First-principles data

[r2SCAN] InGaZnO4 (space group P2/m), Sn on In's site next to a vacancy of O, with its cations ordered, on the In site with 6 O neighbours at a mean 2.19 Å and the O site with 1 Ga + 3 In neighbours at a mean 2.15 Å, net spin 0 μB at charge +3 and 1 μB at charge +2, in a metastable form at charge +2 (remark: one charge is never the lowest (negative U); the pair isn't bound at some charges): configuration-coordinate difference ΔQ between the q = +3 and q = +2 equilibrium geometries = 7.89 amu^½ Å, maximum atomic displacement between charge states +3 and +2 = 0.63 Å
[B3LYP-D4/C-PCM] second transition state in the aqueous cleavage of the Si-O bond of Si(OH)3-OCH3 (a cluster model of deposited SiO2) by water, 3 further explicit waters, in pure water, associative path; at this point: 3 H transfers: d(Si–O) for the bond to the leaving group = 1.755 Å, unsigned wavenumber of the imaginary mode = 519 cm-1
[PBEsol] C54 TiSi₂ (space group No. 70), Oᵢ migration, path: the lowest for long-range travel along one line (remark: a rival form or path lies close; not checked against measurements): migration volume ΔV_m = ∂E_m/∂P = 2.0 Å³, slope of migration energy vs. tensile biaxial strain in the (001) plane = -125 meV/%, strain derivative of the migration barrier for uniaxial stress along [100] (tensile strain positive) = -8 meV/%
[r²SCAN ΔSCF on HSE06 geometries] Si₃N₄/Si(001), Si atom (bonded to 2 N at 1.65 to 1.77 Å and 2 Si at 2.38 to 2.40 Å; 1.6 Å from the defect's centre; 1.0 Å into the Si from the interface) at an N dangling bond (backed by two Si) (charge -1; 0.3 Å into the amorphous Si3N4 from the interface) in a stack (remark: atoms' shifts narrowly missed their lab check; one small model of the interface; the frozen core made Si's shifts 12% too large in test molecules): Si 2p binding energy minus its mean over interior atoms of the silicon without the defect = 0.36 eV
[HSE06] beta-Si₃N₄, Ta-on-Si substitution, charge 0, spin 1/2, about Cs symmetry, nucleus: N with 2 Si at 1.69 to 1.71 Å and 1 Ta at 1.94 Å, 1.94 Å from the atom with the most spin, mean of 2 alike: ¹⁴N HFC principal value A_ii (lowest in magnitude) = 0.49 MHz, intermediate-magnitude principal value of the ¹⁴N hyperfine tensor = -2.35 MHz, ¹⁴N HFC tensor principal value of greatest magnitude = -3.48 MHz, core polarisation term of the ¹⁴N isotropic HFCC = 0.06 MHz
[rev-vdW-DF2//r²SCAN+rVV10] RuCpEt(CO)2 adsorbed on amorphous SiO2 with 4.1 F per nm², molecular adsorbate, areal density 0.69 nm⁻² (remark: not checked against measurements; one small patch, and a learned potential made the glass; the surface is metastable, as it has a lower form): E_ad (negative values indicate attraction to the surface) = -0.69 eV
[r²SCAN-D4//ωB97X-D3(BJ)] dissociative (e,2e) reaction of gas-phase WOCl leading to neutral WCl and the O⁺ ion (remark: not checked against measurements): thermodynamic energy threshold E_thr at 0 K = 21.35 eV
[rev-vdW-DF2] InSe (monolayer, freestanding) with O₂ in place of one selenium atom (remark: a lower bound, as the guest's own compounds aren't counted; not checked against measurements): formation energy of the neutral defect under In-rich conditions, with μ_O referenced to O₂ gas = -3.80 eV, formation energy of the neutral defect under Se-rich conditions, with μ_O referenced to O₂ gas = -2.92 eV
[HSE06 + Boltzmann transport with a constant relaxation time] trigonal BaSi2 (space group P-3m1), r2SCAN structure (remark: the same calculation in r2SCAN missed its lab check on Hall coefficients for a constant mean free path): weak-field ordinary Hall coefficient at 295 K with the magnetic field along the a axis = -6.54 ×10⁻¹⁰ m³/C, weak-field ordinary Hall constant at 295 K for a c-axis field (positive if hole-like) = -9.37 ×10⁻¹⁰ m³/C, directionally averaged low-field Hall coefficient R_0 at T = 295 K = -7.48 ×10⁻¹⁰ m³/C
[r²SCAN+rVV10] a-Si:H with 10 at.% H (H₁₂Si₁₀₈ model), reaction Si-Si + HF → Si-F + H-Si of one molecule with one Si-Si bond, at one 2.43 Å bond picked for a low product, with the attacked Si bonded to 4 Si, and the leaving Si to 4 Si at angles of 62°, 91° and 119° to the bond, at the transition state (remark: a learned potential made the glass; other bonds change too; the highest of 2 saddles): net atomic charge on the attacked Si (Bader) = 0.03 e, leaving Si Bader charge = -0.16 e, Bader charge q of the F from the incoming molecule = -0.78 e, Bader effective charge of the H atom that undergoes transfer = 0.16 e
[transition-state theory with Eckart tunneling on PBE0-D3(BJ)//ωB97X-D3(BJ)] gas-phase oxidative-addition pathway from RhH(CO)₃ + HCl to RhH₂Cl(CO)₃ (remark: the same calculation in ωB97M-V missed its lab check on rates; may be far slower at low pressure): log₁₀ of the rate coefficient in cm³ molecule⁻¹ s⁻¹ at 100 °C in the high-pressure limit = -19.4, log₁₀ of the rate coefficient in cm³ molecule⁻¹ s⁻¹ at 200 °C in the high-pressure limit = -18.1, log₁₀ of the rate coefficient in cm³ molecule⁻¹ s⁻¹ at 300 °C in the high-pressure limit = -17.2, log₁₀ of the rate coefficient in cm³ molecule⁻¹ s⁻¹ at 400 °C in the high-pressure limit = -16.5
[a mean-field microkinetic model on RPBE//rev-vdW-DF2 (worse than guessing on published processes)] thermal ALD of Rh on Rh(111) from Rh(CH2CHCHCH2)Cp, then CH3CH2I, then H2, doses: 10 Pa for 2 s then 100 Pa for 10 s then 100 Pa for 10 s, with 5 s purges (remark: this model missed its lab check; the precursor already loosens a ligand as it lands; the model has no sink for the precursor's carbon, so any that stays limits growth; no growth of Rh, with solid C favoured; that may be false, as this functional puts deposition too far uphill; not yet steady; a gap in growth may be false, as a full layer can jam in the model): net growth per cycle (GPC) of Rh at 100 °C = 0.00 atoms/nm²
[optB88-vdW//rev-vdW-DF2] surface reaction HCl(ads) → Cl(ads) + H(ads) on Co/Si-terminated CoSi₂(110) (remark: not checked against measurements): reaction energy for separately adsorbed reactants and products = -1.06 eV
[HSE06] O interstitial in amorphous In-Ga-Zn-O (In:Ga:Zn = 1:2:1), at a site where it rests at charge 0 as a peroxide ion, with O bonded to Ga at 1.91 Å, Ga at 2.11 Å, and O bonded to Ga at 1.95 Å, Zn at 2.03 Å, Fermi level at the conduction band minimum, against ½O2 (remark: a learned potential made the glass; not checked against measurements, and a related check on crystals missed; one site in one model): E_f (q = 0) = 0.75 eV
[DLPNO-CCSD(T)/CBS//B3LYP-D4 plus ωB97M-V/SMD solvation with no outer waters] [Au(H₂O)₄]³⁺ + C₂H₇NO ⇌ [Au(C₂H₈NO)(OH)(H₂O)₂]³⁺ + H₂O in water, ligand, in any protonation state: ethanolamine (remark: the same calculation in ωB97M-V/SMD missed its lab check; the method's mean absolute error on like measurements is 9.5 log units; a structure keeps a stray imaginary mode): binding constant expressed as log10 K at 25 °C = 29.8
[BEEF-vdW on rev-vdW-DF2 geometries] clean alpha-Al₂O₃ (0001), ordered monolayer of the thiol C6HF5S (R-SH → RS* + H*, R = pentafluorophenyl, H* on a surface anion), 3.41 × 10¹⁴ molecules/cm², 2 per cell (remark: this kind of calculation missed its lab check; such changes were mostly too negative): work function shift ΔΦ on coating (vacuum-level step, excluding band bending) = 1.68 eV
[ωB97X-D3(BJ)] transition state for the gas-phase addition reaction WO₂Cl₂ + BH₃ → WH(O)(BH₂O)Cl₂, step 2 of 2 on the singlet surface: imag. freq. (abs. value) = 131 cm-1, Hirshfeld partial charge summed over the first reactant's atoms = -0.06 e
[rev-vdW-DF2//r²SCAN+rVV10] H-terminated 4H-SiC(0001) (one H per surface Si atom), etch step (*C)3SiH + CF3(g) → (*C)3Si• + CHF3(g) (CF3• taking H), lateral cell size: 0.98 nm² (remark: r2SCAN+rVV10 missed its lab check on barriers; on the hexagonally stacked one of this polytype's two terraces; semilocal DFT tends to lower or remove radicals' barriers): forward barrier from the adsorbed state = 0.03 eV, E(TS) − E(separated reactants) = -0.13 eV, reverse activation energy relative to the adsorbed products = 0.79 eV, largest forward energy span between any two states of the reaction profile, including desorption = 0.15 eV
[r²SCAN ΔSCF on r²SCAN+rVV10 geometries] Ru(0001) (clean surface), Si atom (in SiH; bonded to H, and to 3 Ru of the surface) of the adsorbed product of the step SiH3* → SiH2* + H* (earlier: SiH4 dissociates at its bond to H), adsorbed at a surface density of 0.99 × 10¹⁴ per cm² (remark: its lab check passed, but had no case like this; the product may have lower forms): Si 2p3/2 core-electron binding energy (CEBE) from E_F on a scale anchored to one measured line = 98.82 eV
[r2SCAN] amorphous phase of In-Ga-Zn-O with 3:1:2 cation stoichiometry, O atom (bonded to 1 In and 3 Zn; 3.30 Å from the defect) at an O vacancy holding one H (charge -1; as H on metal; the missing O was bonded to 3 In; nearest metals In at 1.5 Å, In at 2.2 Å, Ga at 2.5 Å, In at 2.7 Å and In at 3.5 Å) (remark: such values missed their lab check; a learned potential made the glass; it may ionize in a larger cell; metals trap two of the electrons, and in HSE06 such forms are almost never as stable as charge +1; includes a lasting rearrangement of the glass): nuclear quadrupole coupling constant C_Q of ¹⁷O = 2.15 MHz, asymmetry parameter η of the electric field gradient tensor = 0.36
[ωB97M-V//ωB97X-D3(BJ)] H loss from AlHI⁺ to give AlI⁺ in the gas phase (remark: not checked against measurements): energy of dissociation at 0 K = 3.14 eV
[HSE06 on r²SCAN+rVV10 geometries] In-doped wurtzite AlN with In on 16.7% of cation sites, (0001) epitaxial film, 0% biaxial strain, alloy modeled by one Al₄₀In₈N₄₈ SQS, polarization reversal of 48 formula units along the lowest path found without constraints (remark: not checked against measurements): ferroelectric switching energy barrier = 98.9 meV per formula unit
[detailed balance with unit sticking on rev-vdW-DF2] AlBr₃* on Mo(111) (remark: this method missed its lab check on binding energies; some starts fell apart, so it may be short-lived): log₁₀ of the desorption rate coefficient in s⁻¹ at 200 °C = -26.8, log₁₀ of the desorption rate coefficient in s⁻¹ at 300 °C = -19.2, log₁₀ of the desorption rate coefficient in s⁻¹ at 400 °C = -13.9
[optB88-vdW on rev-vdW-DF2 geometries] clean (-111) surface of monoclinic HfO₂, ordered monolayer of the thiol C11H22S (R-SH → RS* + H*, R = undec-10-enyl, H* on a surface anion), 4.58 × 10¹⁴ molecules/cm², 2 per cell (remark: not checked against measurements; protons moved, so the layer isn't quite the equation's product): grafting energy per molecule from the vapour onto the ungrafted surface (favourable when negative) = -2.34 eV